{"compound": "davemaoite (CaSiO3)", "space_group": "Pm-3m", "method": "AFQMC", "E_coh per atom [eV per atom]": 6.094}
{"compound": "Cr3Fe3N2", "space_group": "P321", "system": "1 + 1 superlattice", "method": "mBEEF", "DOS within ~0.4 eV of E_F [states/eV per atom]": 0.856, "spin polarization near the Fermi level [%]": 1.18, "highest spin magnetic moment among all atomic sites [Bohr magnetons]": 2.310}